Simulation summary

Crystal  Method  Remark  Result
Ti adatom on Cu(111)  transition-state theory on r2SCAN+rVV10  this method missed its lab check on barriers; only a scale, as the barrier is under 3 kT  rate per path of hopping in the easiest direction (25 °C) 1.2e+12 s⁻¹; rate per path of hopping in the easiest direction (100 °C) 1.3e+12 s⁻¹; rate per path of hopping in the easiest direction (250 °C) 1.4e+12 s⁻¹; rate per path of hopping in the easiest direction (400 °C) 1.4e+12 s⁻¹
a single Mn adatom on Mo(110)  transition-state theory on RPBE with r2SCAN+rVV10's prefactor  the same calculation in r2SCAN+rVV10 missed its lab check on barriers  rate per path of hopping in the easiest direction (25 °C) 1e+08 s⁻¹; rate per path of hopping in the easiest direction (100 °C) 7.5e+08 s⁻¹; rate per path of hopping in the easiest direction (250 °C) 7.4e+09 s⁻¹; rate per path of hopping in the easiest direction (400 °C) 2.6e+10 s⁻¹
isolated Mo adatom on a pseudomorphic Ag monolayer on W(110)  transition-state theory on r2SCAN+rVV10  not checked against measurements; the clean slab's structure differs between functionals; the added element's arrangement is assumed  rate per path of hopping in the easiest direction (25 °C) 1.1e+09 s⁻¹; rate per path of hopping in the easiest direction (100 °C) 4.8e+09 s⁻¹; rate per path of hopping in the easiest direction (250 °C) 2.6e+10 s⁻¹; rate per path of hopping in the easiest direction (400 °C) 6.4e+10 s⁻¹
one adsorbed Cu atom on a (111)-oriented Ir substrate compressed by 3% along both in-plane directions  transition-state theory on r2SCAN+rVV10  not checked against measurements; only a scale, as the barrier is under 3 kT  rate per path of hopping in the easiest direction (400 °C) 1.6e+11 s⁻¹
one Ir atom adsorbed on the Rh(111) slab with an applied equibiaxial tensile strain of 3%  transition-state theory on r2SCAN+rVV10 with PBEsol's prefactor  not checked against measurements; functionals disagree on its spin; the slab's magnetism may be an artefact  rate per path of hopping in the easiest direction (25 °C) 1.6e+08 s⁻¹; rate per path of hopping in the easiest direction (100 °C) 1.2e+09 s⁻¹; rate per path of hopping in the easiest direction (250 °C) 1.1e+10 s⁻¹; rate per path of hopping in the easiest direction (400 °C) 4e+10 s⁻¹
single molybdenum adatom on Ta(110) whose surface layer is a quarter Cr  transition-state theory on r2SCAN+rVV10 with PBEsol's prefactor  not checked against measurements; the added element's arrangement is assumed  rate per path of hopping in the easiest direction (25 °C) 2.1e-12 s⁻¹; rate per path of hopping in the easiest direction (100 °C) 1.4e-07 s⁻¹; rate per path of hopping in the easiest direction (250 °C) 0.047 s⁻¹; rate per path of hopping in the easiest direction (400 °C) 53 s⁻¹
a single Al adatom on θ-TaN(0001), with a full layer of NH in the places of the next N  transition-state theory on r2SCAN+rVV10  this method missed its lab check on barriers; the program warned about an electronic state; the slab's magnetism may be an artefact; an idealized termination; the prefactor is assumed, and may be tenfold off  rate per path of hopping in the easiest direction (25 °C) 2e-05 s⁻¹; rate per path of hopping in the easiest direction (100 °C) 0.082 s⁻¹; rate per path of hopping in the easiest direction (250 °C) 1200 s⁻¹; rate per path of hopping in the easiest direction (400 °C) 250000 s⁻¹
single Mo adatom on a pseudomorphic Mo monolayer on Ru(0001)  transition-state theory on PBEsol with r2SCAN+rVV10's prefactor  not checked against measurements; the added element's arrangement is assumed  rate per path of hopping in the easiest direction (25 °C) 5.2e+06 s⁻¹; rate per path of hopping in the easiest direction (100 °C) 7.3e+07 s⁻¹; rate per path of hopping in the easiest direction (250 °C) 1.5e+09 s⁻¹; rate per path of hopping in the easiest direction (400 °C) 7.9e+09 s⁻¹
one Mo atom adsorbed on the Co(0001) slab with an applied equibiaxial tensile strain of 1.5%  transition-state theory on r2SCAN+rVV10 with RPBE's prefactor  not checked against measurements; functionals disagree on its spin  rate per path of hopping in the easiest direction (25 °C) 1.4e+08 s⁻¹; rate per path of hopping in the easiest direction (100 °C) 1e+09 s⁻¹; rate per path of hopping in the easiest direction (250 °C) 1e+10 s⁻¹; rate per path of hopping in the easiest direction (400 °C) 3.7e+10 s⁻¹
single Ru adatom on diamond(111), with one H on each top C atom  transition-state theory on r2SCAN+rVV10  this method missed its lab check on barriers; it has partly or wholly broken a bond of the surface; assumes that the spin changes freely along the path; the prefactor is assumed, and may be tenfold off  rate per path of hopping in the easiest direction (25 °C) 7.5 s⁻¹; rate per path of hopping in the easiest direction (100 °C) 2300 s⁻¹; rate per path of hopping in the easiest direction (250 °C) 1.8e+06 s⁻¹; rate per path of hopping in the easiest direction (400 °C) 7.4e+07 s⁻¹